First-principles data

crystal  case  method  remark  lower limit of log10 of the uptake rate on W(110) over that on SiOCH (150 °C)  upper limit of log10 of the uptake rate on W(110) over that on SiOCH (150 °C)
adsorbate-free W(110) against model SiOCH (methylated a-SiO2, 2.8 Si-bound CH3 and 1.4 OH per square nanometre)  initial uptake of bis(ethylcyclopentadienyl)ruthenium after the inhibitor trimethoxy(propyl)silane (100 Pa; a full layer wherever it stays), under 10 Pa of precursor  transition-state theory on rev-vdW-DF2//r2SCAN+rVV10 (no better than guessing on published processes)  this method missed its lab check on sticking probabilities; first steps on ideal surfaces, not a film's selectivity; one patch of a glass that a learned potential made; the limits are for a further step that takes 1 s or no time; the slab may have a lower form; this approach missed its lab check on selectivity  10.0  13.0